Sr$_2$RhGa$_6$ in #164 by r2SCAN → 400–700 nm absorption cross section per volume of a sphere in water in the small-particle limit 19 μm²/μm³, 700–1350 nm absorption cross section per volume of a sphere in water in the small-particle limit 3.4 μm²/μm³